First-principles data

| Compound | Case | Method | Remark | Result |
|---|---|---|---|---|
| SiF* → F* + Si* step on silicon-terminated Mo3Si(110) | - | harmonic transition-state theory on r2SCAN+rVV10//rev-vdW-DF2 | the same calculation in rev-vdW-DF2 missed its lab check on barriers | log10(kf/s⁻¹) at 200 °C 6.1; log10(kf/s⁻¹) at 300 °C 7.2; log10(kf/s⁻¹) at 400 °C 8.0; common logarithm of the rate constant of the back reaction in s⁻¹ per site, at 300 °C and unit coverages 6.7 |
| cleavage of a bond to I in SiI3N(C(CH3)(NCH3))(CH3)* forming SiI2N(C(CH3)(NCH3))(CH3)* and I* on CoSi(100) terminated by a mixed Co/Si layer | - | harmonic transition-state theory on rev-vdW-DF2 | this method missed its lab check on barriers; a lower, chelated state may have been missed; the saddle is mainly another motion than the bond's breaking | log10(kf/s⁻¹) at 200 °C 12.8; log10(kf/s⁻¹) at 300 °C 12.9; log10(kf/s⁻¹) at 400 °C 13.0 |
| OSiO_ads → SiO_ads + O_ads on silicon-terminated tetragonal WSi2(112) | - | harmonic transition-state theory on RPBE//rev-vdW-DF2 | the surface itself rearranges | log10(kf/s⁻¹) at 200 °C 2.6; log10(kf/s⁻¹) at 300 °C 4.5; log10(kf/s⁻¹) at 400 °C 5.7; common logarithm of the rate constant of the back reaction in s⁻¹ per site, at 300 °C and unit coverages 10.6 |
| decomposition of adsorbed CHNH2 to adsorbed NH2 and adsorbed CH on the Mo(111) surface | - | harmonic transition-state theory on optB88-vdW//rev-vdW-DF2 | the same calculation in rev-vdW-DF2 missed its lab check on barriers | log10(kf/s⁻¹) at 200 °C 8.7; log10(kf/s⁻¹) at 300 °C 9.5; log10(kf/s⁻¹) at 400 °C 10.1; common logarithm of the rate constant of the back reaction in s⁻¹ per site, at 300 °C and unit coverages -2.4 |
| dissociation of adsorbed CCHCH2CCCH2CH2CHO into adsorbed CCHCH2CCCH2CH2CO and H on Ir(211) | - | harmonic transition-state theory on optB88-vdW//rev-vdW-DF2 | the same calculation in rev-vdW-DF2 missed its lab check on barriers | log10(kf/s⁻¹) at 200 °C 8.9; log10(kf/s⁻¹) at 300 °C 9.7; log10(kf/s⁻¹) at 400 °C 10.2; common logarithm of the rate constant of the back reaction in s⁻¹ per site, at 300 °C and unit coverages 3.8 |
| the reaction Rh(C2H5)(PF3)2* → Rh(C2H4)(PF3)2* + H* on Rh(111) | - | harmonic transition-state theory on rev-vdW-DF2 | this method missed its lab check on barriers | log10(kf/s⁻¹) at 200 °C 7.3; log10(kf/s⁻¹) at 300 °C 8.2; log10(kf/s⁻¹) at 400 °C 8.8; common logarithm of the rate constant of the back reaction in s⁻¹ per site, at 300 °C and unit coverages 5.6 |
| the reaction MoO(NH3)Cl* → MoO(NH3)* + Cl* on Mo/N-terminated β-Mo2N(001) | - | harmonic transition-state theory on optB88-vdW//rev-vdW-DF2 | the same calculation in rev-vdW-DF2 missed its lab check on barriers | log10(kf/s⁻¹) at 200 °C 6.1; log10(kf/s⁻¹) at 300 °C 7.3; log10(kf/s⁻¹) at 400 °C 8.2; common logarithm of the rate constant of the back reaction in s⁻¹ per site, at 300 °C and unit coverages 11.2 |
| the reaction RuO(PhEt)* → RuO* + PhEt* on Ru(10-15) | PhEt: ethylbenzene | harmonic transition-state theory on optB88-vdW//rev-vdW-DF2 | the same calculation in rev-vdW-DF2 missed its lab check on barriers; the barrier may be too low, as DFT didn't follow the whole path | log10(kf/s⁻¹) at 200 °C 9.9; log10(kf/s⁻¹) at 300 °C 10.4; log10(kf/s⁻¹) at 400 °C 10.8; common logarithm of the rate constant of the back reaction in s⁻¹ per site, at 300 °C and unit coverages 7.9 |
| CH2CHN(a) → CHCHN(a) + H(a) on NiAl(110)-Al/Ni | - | harmonic transition-state theory on optB88-vdW//rev-vdW-DF2 | the same calculation in rev-vdW-DF2 missed its lab check on barriers | log10(kf/s⁻¹) at 200 °C 5.2; log10(kf/s⁻¹) at 300 °C 6.6; log10(kf/s⁻¹) at 400 °C 7.6; common logarithm of the rate constant of the back reaction in s⁻¹ per site, at 300 °C and unit coverages 8.3 |
| the reaction SiH3N(C(CH3)(NCH3))(CH3)* → SiH2N(C(CH3)(NCH3))(CH3)* + H* on Ni-terminated δ-Ni2Si(100) (axes b < a < c) | - | harmonic transition-state theory on r2SCAN+rVV10//rev-vdW-DF2 | the same calculation in rev-vdW-DF2 missed its lab check on barriers; it probably has a faster way to split | log10(kf/s⁻¹) at 200 °C 13.0; log10(kf/s⁻¹) at 300 °C 13.1; log10(kf/s⁻¹) at 400 °C 13.1; common logarithm of the rate constant of the back reaction in s⁻¹ per site, at 300 °C and unit coverages 9.4; log10 of the fraction of gas-phase collisions with the surface that lead to reaction at 300 °C 0.0 |
| *SiH2CH3 → *SiHCH3 + *H on TaSi2(10-12) (Si-terminated) | - | harmonic transition-state theory on RPBE//rev-vdW-DF2 | further bonds break past the saddle | log10(kf/s⁻¹) at 200 °C 12.9; log10(kf/s⁻¹) at 300 °C 13.0; log10(kf/s⁻¹) at 400 °C 13.0 |
| CH3C(a) → CH3(a) + C(a) on the copper (111) surface | - | harmonic transition-state theory on optB88-vdW//rev-vdW-DF2 | the same calculation in rev-vdW-DF2 missed its lab check on barriers | log10(kf/s⁻¹) at 200 °C -11.9; log10(kf/s⁻¹) at 300 °C -7.5; log10(kf/s⁻¹) at 400 °C -4.5; common logarithm of the rate constant of the back reaction in s⁻¹ per site, at 300 °C and unit coverages 9.0 |
| surface reaction CH2N_ads → CH2_ads + N_ads on HfN(100) terminated by both Hf and N atoms | - | harmonic transition-state theory on rev-vdW-DF2 | this method missed its lab check on barriers; the program warned about an electronic state | log10(kf/s⁻¹) at 200 °C -6.6; log10(kf/s⁻¹) at 300 °C -3.5; log10(kf/s⁻¹) at 400 °C -1.3; common logarithm of the rate constant of the back reaction in s⁻¹ per site, at 300 °C and unit coverages 7.9 |
| the reaction CH3C(O)NCH2* → CH3C(O)NCH* + H* on Ni(111) | - | harmonic transition-state theory on optB88-vdW//rev-vdW-DF2 | the same calculation in rev-vdW-DF2 missed its lab check on barriers | log10(kf/s⁻¹) at 200 °C 6.1; log10(kf/s⁻¹) at 300 °C 7.4; log10(kf/s⁻¹) at 400 °C 8.3; common logarithm of the rate constant of the back reaction in s⁻¹ per site, at 300 °C and unit coverages 7.5; log10 of the fraction of gas-phase collisions with the surface that lead to reaction at 300 °C 0.0 |
| decomposition of adsorbed CH3CCH2 to adsorbed CH3 and adsorbed CH2C on N/Ti-terminated TiN(100) | - | harmonic transition-state theory on optB88-vdW//rev-vdW-DF2 | the same calculation in rev-vdW-DF2 missed its lab check on barriers | log10(kf/s⁻¹) at 200 °C -4.1; log10(kf/s⁻¹) at 300 °C -1.3; log10(kf/s⁻¹) at 400 °C 0.6; common logarithm of the rate constant of the back reaction in s⁻¹ per site, at 300 °C and unit coverages 5.4 |
| the reaction NH3* + I* → NH2* + HI* on Al-terminated Al3Ti(110) | - | harmonic transition-state theory on r2SCAN+rVV10//rev-vdW-DF2 | the same calculation in rev-vdW-DF2 missed its lab check on barriers; a lower minimum lies just before the saddle | 200 °C forward rate constant per site at unit coverages, log10(k/s⁻¹) -3.2; 300 °C forward rate constant per site at unit coverages, log10(k/s⁻¹) -0.6; 400 °C forward rate constant per site at unit coverages, log10(k/s⁻¹) 1.2 |
| reaction Al(CH3CH(CH2)CH3)2(iPr-amd)* → Al(CH3CH(CH2)CH3)2* + iPr-amd* on Al/Co-terminated CoAl(110) | iPr-amd: N,N'-diisopropylacetamidinate | harmonic transition-state theory on r2SCAN+rVV10//rev-vdW-DF2 | the same calculation in rev-vdW-DF2 missed its lab check on barriers; the slab's lower magnetic state isn't used | log10(kf/s⁻¹) at 200 °C 4.8; log10(kf/s⁻¹) at 300 °C 6.3; log10(kf/s⁻¹) at 400 °C 7.4; common logarithm of the rate constant of the back reaction in s⁻¹ per site, at 300 °C and unit coverages -0.9; log10 of the fraction of gas-phase collisions with the surface that lead to reaction at 300 °C 0.0 |
| SiClI(a) → SiCl(a) + I(a) on NiSi(111)-Ni/Si | - | harmonic transition-state theory on r2SCAN+rVV10//rev-vdW-DF2 | the same calculation in rev-vdW-DF2 missed its lab check on barriers; the surface itself rearranges; a bond is so stretched that an adsorbate may be little more than its pieces; the saddle has no imaginary mode on a rigid slab; the barrier may be too low, as DFT didn't follow the whole path | log10(kf/s⁻¹) at 200 °C 12.0; log10(kf/s⁻¹) at 300 °C 12.0; log10(kf/s⁻¹) at 400 °C 12.1 |
| bond scission in adsorbed SiCl3N(CH3)2 yielding SiCl2N(CH3)2* + Cl* on the Si/Ti-terminated (131) plane of the C54 polymorph of TiSi2 (Miller indices for a < b < c) | - | harmonic transition-state theory on r2SCAN+rVV10//rev-vdW-DF2 | the same calculation in rev-vdW-DF2 missed its lab check on barriers | log10(kf/s⁻¹) at 200 °C 10.3; log10(kf/s⁻¹) at 300 °C 10.7; log10(kf/s⁻¹) at 400 °C 10.9; common logarithm of the rate constant of the back reaction in s⁻¹ per site, at 300 °C and unit coverages -8.1; log10 of the fraction of gas-phase collisions with the surface that lead to reaction at 300 °C 0.0 |
| the reaction CF* → C* + F* on W(110) | - | harmonic transition-state theory on optB88-vdW//rev-vdW-DF2 | the same calculation in rev-vdW-DF2 missed its lab check on barriers | log10(kf/s⁻¹) at 200 °C 5.6; log10(kf/s⁻¹) at 300 °C 6.9; log10(kf/s⁻¹) at 400 °C 7.8; common logarithm of the rate constant of the back reaction in s⁻¹ per site, at 300 °C and unit coverages -4.9 |
| the reaction H2* + I* → HI* + H* on Si-terminated TiSi(210) (axes b < c < a) | - | harmonic transition-state theory on r2SCAN+rVV10//rev-vdW-DF2 | the same calculation in rev-vdW-DF2 missed its lab check on barriers | 200 °C forward rate constant per site at unit coverages, log10(k/s⁻¹) -1.5; 300 °C forward rate constant per site at unit coverages, log10(k/s⁻¹) 0.9; 400 °C forward rate constant per site at unit coverages, log10(k/s⁻¹) 2.7; common logarithm of the rate constant of the back reaction in s⁻¹ per site, at 300 °C and unit coverages 9.8 |
| *SiH2OCH3 → *SiHOCH3 + *H on NbSi2(10-12) (Si-terminated) | - | harmonic transition-state theory on optB88-vdW//rev-vdW-DF2 | the same calculation in rev-vdW-DF2 missed its lab check on barriers; the surface itself rearranges | log10(kf/s⁻¹) at 200 °C 10.0; log10(kf/s⁻¹) at 300 °C 10.6; log10(kf/s⁻¹) at 400 °C 11.0; common logarithm of the rate constant of the back reaction in s⁻¹ per site, at 300 °C and unit coverages 7.9 |
| *Al(CH3)3F → *Al(CH3)3 + *F on Al3Ta(110) (Al-terminated) | - | harmonic transition-state theory on optB88-vdW//rev-vdW-DF2 | the same calculation in rev-vdW-DF2 missed its lab check on barriers; only an estimate, as no saddle converged | log10(kf/s⁻¹) at 200 °C 5.5; log10(kf/s⁻¹) at 300 °C 6.8; log10(kf/s⁻¹) at 400 °C 7.7; common logarithm of the rate constant of the back reaction in s⁻¹ per site, at 300 °C and unit coverages 9.6 |
| reaction AlCl* → Al* + Cl* on Al-terminated θ-CuAl2(001) | - | harmonic transition-state theory on rev-vdW-DF2 | this method missed its lab check on barriers | log10(kf/s⁻¹) at 200 °C 10.9; log10(kf/s⁻¹) at 300 °C 11.1; log10(kf/s⁻¹) at 400 °C 11.3; common logarithm of the rate constant of the back reaction in s⁻¹ per site, at 300 °C and unit coverages 8.7; log10 of the fraction of gas-phase collisions with the surface that lead to reaction at 300 °C 0.0 |
| reaction SiI3* → SiI2* + I* on Si-terminated ZrSi2(021) (axes c < a < b) | - | harmonic transition-state theory on r2SCAN+rVV10//rev-vdW-DF2 | the same calculation in rev-vdW-DF2 missed its lab check on barriers; no saddle, as the path falls straight to the products | log10(kf/s⁻¹) at 200 °C 12.6; log10(kf/s⁻¹) at 300 °C 12.6; log10(kf/s⁻¹) at 400 °C 12.6; common logarithm of the rate constant of the back reaction in s⁻¹ per site, at 300 °C and unit coverages 3.8 |
| *CH3CC → *CH2CC + *H on NiSi2(111) (Si-terminated) | - | harmonic transition-state theory on optB88-vdW//rev-vdW-DF2 | the same calculation in rev-vdW-DF2 missed its lab check on barriers | log10(kf/s⁻¹) at 200 °C 0.7; log10(kf/s⁻¹) at 300 °C 2.7; log10(kf/s⁻¹) at 400 °C 4.1; common logarithm of the rate constant of the back reaction in s⁻¹ per site, at 300 °C and unit coverages 3.8 |
| the reaction CHOH* → COH* + H* on Al-terminated RuAl(100) | - | harmonic transition-state theory on RPBE//rev-vdW-DF2 | - | log10(kf/s⁻¹) at 200 °C 2.5; log10(kf/s⁻¹) at 300 °C 4.4; log10(kf/s⁻¹) at 400 °C 5.7; common logarithm of the rate constant of the back reaction in s⁻¹ per site, at 300 °C and unit coverages 7.7 |
| reaction TaF* + H* → Ta* + HF* on N-terminated ε-TaN(10-11) | - | harmonic transition-state theory on optB88-vdW//rev-vdW-DF2 | the same calculation in rev-vdW-DF2 missed its lab check on barriers; freeing the products takes more than this barrier; a reactant or product has no intact minimum | 200 °C forward rate constant per site at unit coverages, log10(k/s⁻¹) -25.2; 300 °C forward rate constant per site at unit coverages, log10(k/s⁻¹) -18.4; 400 °C forward rate constant per site at unit coverages, log10(k/s⁻¹) -13.6 |